formula	method	result
CH3N(CH3)CCH2 adsorbed on Al/Ni-terminated NiAl(110)	rev-vdW-DF2	d(C_ads–Ni_surf), shortest 2.06 angstrom; d(C_ads–Al_surf), shortest 2.05 angstrom; d(N_ads–Al_surf), shortest 2.08 angstrom; intra-adsorbate C–C bond length 1.40 angstrom; longest C–N bond in the adsorbed species 1.49 angstrom
CH$_{3}$C(CH)OH/Ni(111)	rev-vdW-DF2	d(C_ads–Ni_surf), shortest 1.91 angstrom; d(H_ads–Ni_surf), shortest 1.72 angstrom; longest C–H bond in the adsorbed species 1.17 angstrom; longest C-C bond length in the adsorbate 1.49 angstrom; C–O bond length in the adsorbate 1.34 angstrom; O–H bond length in the adsorbate 1.00 angstrom